Simulation summary

Al1 Ni7 Si2 [#139] | r2SCAN meta-GGA | unscreened intraband plasma energy: 3.57 eV | minimum unscreened plasma energy over polarizations: 3.36 eV | energy of the lowest plasmon mode: 18.19 eV | plasmonic quality factor −ε1/ε2 at 633 nm: 0.55 | fraction of incident sunlight absorbed by an opaque specimen: 36 % | visible light transmittance of a 10 nm film: 28 %
F6 In1 Zn1 [#148] | r2SCAN meta-GGA | elastic stiffness constant C15: -8.1 GPa
Ca1 Mn1 O8 P2 [#147] | r2SCAN+U | volume per atom: 11.2 A^3/atom
Al1 Mg1 Si1 [#62] | r2SCAN meta-GGA | R(450 nm): 66 % | R(550 nm): 55 % | R(633 nm): 55 % | R(650 nm): 56 %
La6ZnSn2 [P-62m] | r2SCAN meta-GGA | shear modulus of elasticity: 22.8 GPa | Young's modulus E: 58.5 GPa | ν: 0.28 | density: 6.48 g/cm^3 | inverse volume compressibility: 44.8 GPa | AU: 0.10
C1 Pu1 Ru3 [#221] | r2SCAN meta-GGA | maximum spin moment within an atomic sphere: 4.21 μ_B
Ag1 Mg4 Y1 [#51] | r2SCAN meta-GGA | average Bader volume per Y atom: 22.4 Å^3 | average Bader volume per Mg atom: 15.6 Å^3 | average Bader volume per Ag atom: 50.8 Å^3
Cs1 O3 Y1 Zn1 [#63] | r2SCAN meta-GGA | principal EFG component Vzz at the Zn site: -10.1 ×10²¹ V/m² | EFG asymmetry (Zn): 0.47 | Zn quadrupolar coupling constant CQ (absolute value): 29.8 MHz | highest pure quadrupole resonance frequency of zinc: 8.60 MHz
Fe3 Ga1 Ge2 [#191] | r2SCAN meta-GGA | principal EFG component Vzz at the Ge site: -16.4 ×10²¹ V/m² | EFG asymmetry (Ge): 0.00 | Ge quadrupolar coupling constant CQ (absolute value): 78.0 MHz | highest pure quadrupole resonance frequency of germanium: 13.0 MHz
Ga9 La11 Rh4 [#65] | r2SCAN meta-GGA | La 5d projected DOS at the Fermi level (states/eV per La atom): 0.67 | La 4f projected DOS at the Fermi level (states/eV per La atom): 0.11 | Rh 4d projected DOS at the Fermi level (states/eV per Rh atom): 0.36 | Ga 4s projected DOS at the Fermi level (states/eV per Ga atom): 0.025 | Ga 4p projected DOS at the Fermi level (states/eV per Ga atom): 0.61
Ca2 Ga6 Y1 [#191] | r2SCAN meta-GGA | elastic stiffness constant C11: 166 GPa | elastic stiffness constant C12: 37.4 GPa | elastic stiffness constant C13: 22.1 GPa | elastic stiffness constant C33: 87.1 GPa | elastic stiffness constant C44: 36.9 GPa
Rb2Ce2NpS6 [C2/m] | r2SCAN+rVV10 | calculated E_gap: 0.15 eV
C1 Nb3 Si1 [#63] | r2SCAN meta-GGA | abs. cross section per particle volume (small sphere in water, 400–700 nm): 13 μm²/μm³ | abs. cross section per particle volume (small sphere in water, 700–1350 nm): 4.3 μm²/μm³
In2 Ir1 Pt2 Sc5 [#127] | r2SCAN meta-GGA | E_f: -0.92 eV per atom
Co1 Ni2 O6 Sb1 [#1] | r2SCAN+U | elastic stiffness constant C44: 79.7 GPa | elastic stiffness constant C55: 84.9 GPa | elastic stiffness constant C66: 89.3 GPa | elastic stiffness constant C14: 1.5 GPa | elastic stiffness constant C15: -4.0 GPa | elastic stiffness constant C16: 1.7 GPa
Nb4InB2S [P-6m2] | r2SCAN meta-GGA | average Bader volume per Nb atom: 13.9 Å^3 | average Bader volume per In atom: 24.6 Å^3 | average Bader volume per B atom: 12.4 Å^3 | average Bader volume per S atom: 18.1 Å^3
YbCoGe2 [Cmcm] | r2SCAN meta-GGA | ρλ product along the least favorable axis: 18.9 ×10⁻¹⁶ Ω m²
VRu2Rh [P4/mmm] | r2SCAN meta-GGA | volume per atom: 13.4 A^3/atom
Rh1 Te4 Ti2 [#12] | r2SCAN meta-GGA | elastic stiffness constant C46: 8.6 GPa
Mg1 Pd4 Ta1 [#12] | r2SCAN meta-GGA | imaginary part of the interband dielectric function at 3 eV: 18 | imaginary part of the interband dielectric function at 5 eV: 7.1
ScIn(AsO4)2 [I-4m2] | r2SCAN meta-GGA | average partial charge on scandium by Bader partitioning: 2.20 e | average partial charge on indium by Bader partitioning: 2.13 e | average partial charge on arsenic by Bader partitioning: 2.83 e | average partial charge on oxygen by Bader partitioning: -1.25 e
Ag2 La1 Pd4 [#139] | r2SCAN meta-GGA | abs. cross section per particle volume (small sphere in water, 400–700 nm): 16 μm²/μm³ | abs. cross section per particle volume (small sphere in water, 700–1350 nm): 6.1 μm²/μm³
As1 Mn1 Rh1 [#129] | r2SCAN meta-GGA | nearest-neighbour bond length d(Rh–As): 2.38 Å | nearest-neighbour bond length d(Mn–As): 2.49 Å
TiNiRuRh [Pmmm] | r2SCAN meta-GGA | colour parameter L*: 85 | CIELAB a*: -1 | b* coordinate in CIELAB colour space: 0.00 | metric chroma C*ab: 1
Au6 In1 Mn1 [#123] | r2SCAN meta-GGA | average Bader volume per Mn atom: 11.2 Å^3 | average Bader volume per Au atom: 19.2 Å^3 | average Bader volume per In atom: 15.6 Å^3
C2 Fe17 Sc2 [#12] | r2SCAN meta-GGA | ρλ product along the least favorable axis: 32.1 ×10⁻¹⁶ Ω m² | spin polarization of the current: 71 %
Bi2 Ca1 S4 [#63] | HSE06 hybrid DFT | calculated E_gap: 1.70 eV
Ca3 In1 Mg2 [#123] | r2SCAN meta-GGA | Re εr at 633 nm wavelength: -7.0 | imaginary relative permittivity (2nk) at 633 nm: 13
Li2PtP [R3m] | r2SCAN meta-GGA | DOS at the Fermi level (SOC included): 0.30 per eV per atom | cohesive energy including spin-orbit coupling: 3.72 eV per atom
Ag1 F6 Rh1 [#225] | r2SCAN meta-GGA | logarithmic derivative of the magnetic moment with respect to volume: 0.13 | inverse volume compressibility: 39.1 GPa
F6 Ga1 Rb3 [#2] | r2SCAN meta-GGA | energy above the ground-state hull: 8 meV atom⁻¹ | E_coh per atom: 4.08 eV per atom | density: 4.04 g/cm^3
F1 H5 Na6 [#12] | r2SCAN meta-GGA | electron DOS effective mass: 1.1 mₑ | Nc at 300 K: 2.8e+19 cm^-3 | energy offset of the second conduction band from the first: 0.91 eV | hole mass: 1.9 mₑ | effective hole mass for density of states calculations: 4.5 mₑ | effective density of states in the valence band at 300 K: 2.4e+20 cm^-3